DFT results

* MgBe3Te4 [I-42m]: r2SCAN total magnetic moment per atom 0.00 μ_B/atom